Computed values

r2SCAN meta-GGA predicts that Cl hopping between interstitial positions in tantalum nitride (Ta2N) (P-31m) (at rest Cl takes a site of N and pushes that atom out) (remark: not checked against measurements; the lowest interstitial has a host atom off its site, which may take a high barrier to reach; the small cell strains the saddle, raising its energy; reaching this path from the most stable site may cost more) has a migration barrier for diffusion in three dimensions (without zero-point energy) of 1.95 eV and a migration barrier for diffusion in three dimensions (with zero-point energy) of 1.95 eV.

PBEsol on rescaled r²SCAN geometries gives B hopping between interstitial positions in Mo (Im-3m) (remark: the same calculation in r2SCAN missed its lab check on diffusivities) a migration barrier for diffusion in three dimensions (without zero-point energy) of 1.24 eV and a migration barrier for diffusion in three dimensions (with zero-point energy from r2SCAN) of 1.20 eV.

RPBE on rescaled r²SCAN geometries predicts that O hopping between interstitial positions in Ru (P63/mmc) (remark: the same calculation in r2SCAN missed its lab check on diffusivities; reaching this path from the most stable site may cost more) has a migration barrier for diffusion in three dimensions (without zero-point energy) of 1.31 eV and a migration barrier for diffusion in three dimensions (with zero-point energy from r2SCAN) of 1.27 eV.

r2SCAN meta-GGA predicts that O hopping between interstitial positions in rhodium silicide (RhSi) (Pnma) (remark: not checked against measurements) has a migration barrier for diffusion in three dimensions (without zero-point energy) of 1.48 eV and a migration barrier for diffusion in three dimensions (with zero-point energy) of 1.45 eV.

r2SCAN meta-GGA predicts that P hopping between interstitial positions in Al3Sc intermetallic (Pm-3m) (remark: not checked against measurements) has a migration barrier for diffusion in three dimensions (without zero-point energy) of 1.87 eV and a migration barrier for diffusion in three dimensions (with zero-point energy) of 1.87 eV.

RPBE on rescaled r²SCAN geometries predicts that Cl hopping between interstitial positions in Pt (Fm-3m) (remark: not checked against measurements; run without spin, though r2SCAN would give the crystal moments; the small cell strains the interstitial, raising its energy; the small cell strains the saddle, raising its energy) has a migration barrier for diffusion in three dimensions (without zero-point energy) of 0.88 eV and a migration barrier for diffusion in three dimensions (with zero-point energy from r2SCAN) of 0.85 eV.

r2SCAN meta-GGA predicts that H migration by the interstitial mechanism in TiB2 (P6/mmm) (remark: not checked against measurements) has a migration barrier for diffusion in three dimensions (without zero-point energy) of 1.54 eV and a migration barrier for diffusion in three dimensions (with zero-point energy) of 1.56 eV.

PBEsol on rescaled r²SCAN geometries gives N hopping between interstitial positions in OsAl intermetallic (Pm-3m) (remark: not checked against measurements) a migration barrier for diffusion in three dimensions (without zero-point energy) of 1.70 eV and a migration barrier for diffusion in three dimensions (with zero-point energy from r2SCAN) of 1.67 eV.

RPBE gives O hopping between interstitial positions in Ni (Fm-3m) (ferromagnetic) (remark: this method missed its lab check on diffusivities) a migration barrier for diffusion in three dimensions (without zero-point energy) of 0.61 eV and a migration barrier for diffusion in three dimensions (with zero-point energy) of 0.61 eV.

r²SCAN+rVV10 on rescaled r²SCAN geometries gives Cl hopping between interstitial positions in tantalum nitride (TaN) (P-62m) (at rest Cl takes a site of N and pushes that atom out) (remark: not checked against measurements; the small cell strains the interstitial, raising its energy; the small cell strains the saddle, raising its energy; a lower path may have been missed) a migration barrier for diffusion in three dimensions (without zero-point energy) of 4.25 eV and a migration barrier for diffusion in three dimensions (with zero-point energy from r2SCAN) of 4.26 eV.

r2SCAN meta-GGA gives C migration by the interstitial mechanism in TiAl3 (I4/mmm) (remark: not checked against measurements) a migration barrier for diffusion in three dimensions (without zero-point energy) of 2.31 eV and a migration barrier for diffusion in three dimensions (with zero-point energy) of 2.28 eV.

RPBE on rescaled r²SCAN geometries gives H hopping between interstitial positions in Al (Fm-3m) (remark: the same calculation in r2SCAN missed its lab check on activation energies) a migration barrier for diffusion in three dimensions (without zero-point energy) of 0.19 eV and a migration barrier for diffusion in three dimensions (with zero-point energy from r2SCAN) of 0.15 eV.

r²SCAN+rVV10 on rescaled r²SCAN geometries gives O hopping between interstitial positions in Ta (Im-3m) (remark: the same calculation in r2SCAN missed its lab check on diffusivities) a migration barrier for diffusion in three dimensions (without zero-point energy) of 1.08 eV and a migration barrier for diffusion in three dimensions (with zero-point energy from r2SCAN) of 1.06 eV.

r²SCAN+rVV10 on rescaled r²SCAN geometries predicts that H hopping between interstitial positions in vanadium nitride (V2N) (P-31m) (remark: not checked against measurements; reaching this path from the most stable site may cost more) has a migration barrier for diffusion in three dimensions (without zero-point energy) of 1.30 eV and a migration barrier for diffusion in three dimensions (with zero-point energy from r2SCAN) of 1.36 eV.

r²SCAN+rVV10 on rescaled r²SCAN geometries gives S migration by the interstitial mechanism in Ir (Fm-3m) (remark: not checked against measurements; the small cell strains the interstitial, raising its energy; the small cell strains the saddle, raising its energy) a migration barrier for diffusion in three dimensions (without zero-point energy) of 1.91 eV and a migration barrier for diffusion in three dimensions (with zero-point energy from r2SCAN) of 1.89 eV.

r²SCAN on rescaled RPBE geometries predicts that N hopping between interstitial positions in Co (P63/mmc) (ferromagnetic) (remark: the same calculation in RPBE missed its lab check on diffusivities; this functional tends to overestimate metals' moments) has a migration barrier for diffusion in three dimensions (without zero-point energy) of 1.53 eV and a migration barrier for diffusion in three dimensions (with zero-point energy from RPBE) of 1.51 eV.

r²SCAN+rVV10 on rescaled r²SCAN geometries gives B hopping between interstitial positions in nickel silicide (NiSi) (Pnma) (remark: not checked against measurements; a lower path may have been missed) a migration barrier for diffusion in three dimensions (without zero-point energy) of 1.54 eV and a migration barrier for diffusion in three dimensions (with zero-point energy from r2SCAN) of 1.55 eV.

r²SCAN+rVV10 on rescaled r²SCAN geometries predicts that F migration by the interstitial mechanism in ZrN (Fm-3m) (remark: not checked against measurements) has a migration barrier for diffusion in three dimensions (without zero-point energy) of 1.85 eV and a migration barrier for diffusion in three dimensions (with zero-point energy from r2SCAN) of 1.82 eV.

RPBE on rescaled r²SCAN geometries predicts that F hopping between interstitial positions in tungsten nitride (WN) (Pm-3m) (at rest F takes a site of N and pushes that atom out) (remark: not checked against measurements; the lowest interstitial has a host atom off its site, which may take a high barrier to reach; in the undisturbed crystal it would dissolve less, bind to vacancies much more strongly and perhaps move faster; a lower path may have been missed; reaching this path from the most stable site may cost more) has a migration barrier for diffusion in three dimensions (without zero-point energy) of 4.23 eV and a migration barrier for diffusion in three dimensions (with zero-point energy from r2SCAN) of 4.25 eV.

RPBE on rescaled r²SCAN geometries predicts that N hopping between interstitial positions in palladium silicide (Pd2Si) (P-62m) (remark: not checked against measurements) has a migration barrier for diffusion in three dimensions (without zero-point energy) of 1.62 eV and a migration barrier for diffusion in three dimensions (with zero-point energy from r2SCAN) of 1.63 eV.

PBEsol on rescaled r²SCAN geometries predicts that H hopping between interstitial positions in CuAl2 intermetallic (I4/mcm) (remark: not checked against measurements; in at least one functional the barrier is too small to resolve) has a migration barrier for diffusion in three dimensions (without zero-point energy) of 0.44 eV and a migration barrier for diffusion in three dimensions (with zero-point energy from r2SCAN) of 0.36 eV.

r2SCAN meta-GGA gives H hopping between interstitial positions in W (Pm-3n) (remark: this method missed its lab check on activation energies) a migration barrier for diffusion in three dimensions (without zero-point energy) of 0.28 eV and a migration barrier for diffusion in three dimensions (with zero-point energy) of 0.27 eV.

PBEsol on rescaled r²SCAN geometries gives P hopping between interstitial positions in TiAl intermetallic (P4/mmm) (remark: not checked against measurements; run without spin, though r2SCAN would give the crystal moments) a migration barrier for diffusion in three dimensions (without zero-point energy) of 1.69 eV and a migration barrier for diffusion in three dimensions (with zero-point energy from r2SCAN) of 1.65 eV.

r²SCAN+rVV10 on rescaled r²SCAN geometries predicts that F hopping between interstitial positions in CoAl intermetallic (Pm-3m) (remark: not checked against measurements; run without spin, though r2SCAN would give the crystal moments) has a migration barrier for diffusion in three dimensions (without zero-point energy) of 0.23 eV and a migration barrier for diffusion in three dimensions (with zero-point energy from r2SCAN) of 0.21 eV.